DFT results

MeOH adsorbed on Si0.5Ge0.5(100), with OH on each dimer's Si and H on its Ge, on alternate sides of the row (molecular adsorbate, areal density 0.82 nm⁻²) was studied in HSE06-D3//r2SCAN+rVV10 (remark: not checked against measurements; one random arrangement of the alloy), where its adsorption energy (negative if bound) equals -0.70 eV. Within BEEF-vdW on rev-vdW-DF2 geometries, an ordered monolayer of the phosphonic acid C6H6F9O3P (R-PO(OH)2 → RPO3H* + ½ H2, R = 1H,1H,2H,2H-perfluorohexyl) on bare Mo(110) (2.38 molecules per nm², 1 per cell) (remark: not checked against measurements) is found to have a reaction energy per molecule (from the uncoated surface and the gas, negative if favourable) of -2.73 eV and a work function of the uncoated surface of 4.79 eV. the aqueous cleavage of the Si-As bond of SiH2(OH)-AsH2 (a cluster model of arsenic-doped silicon) by F⁻ (1 M etchant, 3 more waters treated explicitly, associative channel) was studied in DLPNO-CCSD(T)/CBS//B3LYP-D4 plus ωB97M-V/SMD solvation (remark: this method missed its lab check), where its Gibbs energy barrier at 25 °C (largest rise from the reactants or any minimum reached first) equals 50.7 kJ/mol and its log10 of the Eyring rate per bond in s⁻¹ (25 °C, 1 mol/L of etchant) equals 3.9. CrB-type calcium monosilicide ((111) single crystal, in-plane transport perpendicular to [1-10], fully diffuse surface scattering (p = 0)) was studied in r2SCAN + a Boltzmann size-effect model (remark: not checked against measurements; its bulk resistivity comes from a calculation that missed its lab check), where its square-wire resistivity at 295 K (5 nm wide) equals 92.1 μΩ cm, its square-wire resistivity at 295 K (10 nm wide) equals 63.1 μΩ cm and its square-wire resistivity at 295 K (20 nm wide) equals 48.2 μΩ cm. Within r2SCAN ΔSCF on r2SCAN+rVV10 geometries, an O atom (in a molecule with no bond to the surface; bonded to Ru; one of 4 alike) of intact adsorbed RuO4 on a-Al2O3 with OH coverage of 7.2 nm⁻² (adsorption density 0.90 nm⁻²) (remark: not checked against measurements; one small patch, and a learned potential made the glass; the surface is metastable, as it has a lower form; less sure, as electrons probably drifted into a level that the hole pulls down; a charge-transfer final state, so the main line may lie higher) is found to have a core-level O 1s binding-energy shift (relative to O bonded to Ru in gaseous RuO4) of -2.51 eV and a final-state (screening) part of the O 1s shift (relative to O bonded to Ru in gaseous RuO4) of -1.87 eV. Within B2GP-PLYP-D3(BJ)//ωB97X-D3(BJ), dissociative electron capture by LaF to give La + F⁻ in the gas phase (remark: not checked against measurements; includes a large, rough spin-orbit shift; spin-contaminated; an atom's spin-orbit lowering may be too small) is found to have a thermochemical threshold energy at 0 K of 3.26 eV. a free-standing (110) film of 10 cation layers cut from polar orthorhombic (Pca21) HfO2 (polar axis c, bare) was studied in r2SCAN+rVV10 (remark: not checked against measurements), where its effective coordination number in cation layer 1 (counted from the surface, mean of both faces) equals 5.3, its effective coordination number in cation layer 2 (counted from the surface, mean of both faces) equals 6.7, its effective coordination number in cation layer 3 (counted from the surface, mean of both faces) equals 6.9, its effective coordination number in cation layer 4 (counted from the surface, mean of both faces) equals 6.8 and its effective coordination number in cation layer 5 (counted from the surface, mean of both faces) equals 6.8. Within transition-state theory on rev-vdW-DF2//r2SCAN+rVV10, bis(ethylcyclopentadienyl)ruthenium adsorbed on a full inhibitor layer of CF3COOH (bound by CF3COOH → C2O2F3* + ½ H2; 6.3 per nm²) on clean (0001) surface of ruthenium (1.57 nm² surface unit cell, gas-phase pressure of 10 Pa) (remark: not checked against measurements; with estimated vibrations) is found to have a log10 of the equilibrium fractional coverage by the intact molecule, ignoring reactions (250 °C) of -8.2. P on In's site in bixbyite In2O3 (Ia-3) (in its lowest form at each charge) was studied in hybrid DFT (HSE06) (remark: not checked against measurements), where its lowest principal value of the elastic dipole (positive if it expands the crystal) (charge +2, Fermi level at the valence band top) equals -6.0 eV, its middle principal value of the elastic dipole (positive if it expands the crystal) (charge +2, Fermi level at the valence band top) equals -4.9 eV and its highest principal value of the elastic dipole (positive if it expands the crystal) (charge +2, Fermi level at the valence band top) equals 3.0 eV. Within harmonic transition-state theory on optB88-vdW//rev-vdW-DF2, Cu(CH3CH(CH2)CH3)* → Cu* + CH3CH(CH2)CH3* on θ-CuAl2(001) (Al termination) (remark: the same calculation in rev-vdW-DF2 missed its lab check on barriers; the surface itself rearranges) is found to have a log10 of the backward rate constant in s⁻¹ (300 °C, per site at unit coverages) of 8.1. O-precovered Ir(111) (7.8 O per nm²) with adsorbed OH (A = 1.03 nm²) was studied in rev-vdW-DF2 (remark: this method missed its lab check on clean surfaces), where its formation energy (against H2O(g) and H2(g)) equals 0.61 eV and its change in adsorption energy from the clean surface (positive if weaker) equals 0.41 eV. Within DFT (r2SCAN), an oxygen divacancy (VO–VO) in cubic yttrium oxide (#206) (minimum-energy configuration at every charge state) (remark: the supercell may bias an open shell's anisotropy; not checked against measurements) is found to have a lowest principal value of the elastic dipole (positive if it expands the crystal) (charge -1, Fermi level at the valence band top) of 2.6 eV, a middle principal value of the elastic dipole (positive if it expands the crystal) (charge -1, Fermi level at the valence band top) of 4.5 eV and a highest principal value of the elastic dipole (positive if it expands the crystal) (charge -1, Fermi level at the valence band top) of 4.8 eV. the gas-phase dissociative ionization e⁻ + SiH2(nBu) → SiH2⁺ + nBu + 2 e⁻ was studied in ωB97M-V//ωB97X-D3(BJ) (remark: not checked against measurements), where its thermochemical threshold energy at 0 K equals 11.55 eV. Within DFT (r2SCAN), an O atom (bonded to 3 In and 1 Zn at 2.01 to 2.32 Å) in amorphous ternary oxide containing indium and zinc in a mole ratio of 1 to 1 (defect-free quenched configuration #1) (remark: such values missed their lab check; a learned potential made the glass) is found to have a quadrupole coupling C_Q of ¹⁷O of 2.76 MHz and a field-gradient asymmetry η of 0.72. Within rev-vdW-DF2//r2SCAN+rVV10, the reaction [C6H13S]* + MoCl5 → Cl* + [C6H13S]MoCl4 at a full inhibitor layer of hexanethiol (bound by HexSH → C6H13S* + ½ H2; 5.6 per nm²) on TiN (100), bare (supercell area of 1.78 nm²) (remark: not checked against measurements; a higher saddle may lie on the way; from a constrained structure, not a true saddle) is found to have a transition-state energy (relative to the separated reactants) of 2.09 eV. the second transition state in the aqueous cleavage of the Si-Ge bond of Si(GeH3)(OH)2-GeH3 (a cluster model of SiGe) by water (helped by NH3) (3 further explicit waters, etchant at 1 mol/L, associative path; at this point: Si-Ge breaks and H transfer) was studied in B3LYP-D4/C-PCM, where its Si-Ge distance (bond to the leaving group) equals 2.568 Å and its magnitude of the imaginary frequency equals 472 cm-1. Within DFT (LDA), TiO2 in the rutile structure with Zr occupying 1 of the Ti sites in 8 formula units ((001) film, +2% epitaxial strain, C2 phase, parent rutile axes a ≤ b) (remark: not checked against measurements) is found to have a lattice constant a of 4.681 Å, a lattice constant b of 4.681 Å, a lattice constant c of 2.928 Å, a volume per formula unit of 32.07 Å³ and a largest deviation of a cell angle from 90° of 0.5 degrees. A Zn atom (bonded to 4 O at 1.94 to 2.11 Å) in reduced-density amorphous InGaZnO4 (ρ = 4.75 g cm⁻³) (defect-free quenched configuration #6) was studied in r2SCAN with semicore states (remark: such values missed their lab check; a learned potential made the glass; the sign means little, as η is near 1), where its quadrupole coupling C_Q of ⁶⁷Zn equals 22.7 MHz. a slab model of the orthorhombic Pca21 HfO2 (001) surface (free-standing, 6 cation layers) (polar axis c, 1×2 cell, with 2 × (OH⁻ added on the positive face and H⁺ added on the negative face), doped with 1 La for Hf and 1 F for O per 52 Å² cell, dopants in the middle layers) was studied in LDA on r2SCAN+rVV10 geometries (remark: not checked against measurements), where its solution energy (taking up hexagonal La2O3 and HF and giving off monoclinic HfO2 and H2O) equals -1.188 eV per La. gallium arsenide (GaAs) (#216) (relaxed (111)[11-2] shear, constant hydrostatic P = 8 GPa, stress and strain measured from the pressurized state) was studied in DFT (r2SCAN), where its distance between the Ga-As neighbours that the load stretches most (at 0% shear strain) equals 2.383 Å, its distance between the Ga-As neighbours that the load stretches most (at 1.4% shear strain) equals 2.384 Å, its distance between the Ga-As neighbours that the load stretches most (at 3.5% shear strain) equals 2.387 Å, its distance between the Ga-As neighbours that the load stretches most (at 7% shear strain) equals 2.393 Å, its distance between the Ga-As neighbours that the load stretches most (at 10.5% shear strain) equals 2.398 Å and its distance between the Ga-As neighbours that the load stretches most (at 14% shear strain) equals 2.404 Å. Gd,Sc-codoped polar orthorhombic (Pca2_1) Hf0.5Zr0.5O2 with Gd on 6.25% and Sc on 6.25% of the cation sites and compensating vacancies on 3.12% of the O sites (zero stress, single Hf14Zr14Gd2Sc2O62 SQS cell, homogeneous polarization switching with polar and spacer layers interchanged) was studied in r2SCAN+rVV10 (remark: not checked against measurements; the polar phase is strongly distorted), where its switching barrier equals 38.1 meV per formula unit, its energy of the reversed state relative to the start, with the dopants left in place equals 35.6 meV per formula unit and its spontaneous polarization (half the charge switched along c) equals 33.8 μC/cm². Within PBEsol ΔSCF on r2SCAN+rVV10 geometries, an O atom (in a molecule with no bond to the surface; bonded to H and C; accepting an H bond from O, donating an H bond to O) of intact adsorbed BuOH on a-SiO2 with OH coverage of 4.1 nm⁻² (adsorption density 0.69 nm⁻²) (remark: not checked against measurements; one small patch, and a learned potential made the glass; the surface is metastable, as it has a lower form) is found to have a core-level O 1s binding-energy shift (relative to O bonded to H and C in gaseous BuOH) of -0.23 eV. the sublimation Al2(C2H7N2)2(Me)4(s) → Al2(C2H7N2)2(Me)4(g) (C2H7N2 has SMILES CN(C)[NH-]) (molecular crystal, P-1, Z = 1 per primitive cell, hypothetical packing taken from the Ga analogue) was studied in rev-vdW-DF2 (remark: this method missed its lab check on differences between like compounds; this functional's sublimation energies depend on the pseudopotentials), where its static sublimation energy (no vibrations) equals 105.3 kJ/mol, its sublimation enthalpy at 298 K equals 99.6 kJ/mol, its energy to separate the crystal into unrelaxed molecules equals 109.4 kJ/mol and its energy change of a free molecule on relaxing from its shape in the crystal equals -4.1 kJ/mol. the V + Sr system (two neutral atoms in free space) (lowest-lying state found, classical elastic scattering, repulsive part of the interaction, V initially at rest, vs. Sr lab kinetic energy) was studied in scalar-relativistic r2SCAN (remark: not checked against measurements), where its nuclear stopping cross section (at 272 eV) equals 508 eV Å², its nuclear stopping cross section (at 816 eV) equals 935 eV Å², its nuclear stopping cross section (at 2720 eV) equals 1650 eV Å² and its nuclear stopping cross section (at 8160 eV) equals 2420 eV Å².